Calculated properties

When W on Ga's site near the interface of amorphous Al2O3 on β-Ga2O3(-201) (0.3 Å into the β-Ga2O3 from interface 1) is calculated with TASK (remark: one site in one model; shallow levels aren't counted), the stable charge with the Fermi level at the VBM of β-Ga2O3 is 3 e and the stable charge with the Fermi level at the CBM of β-Ga2O3 is 1 e.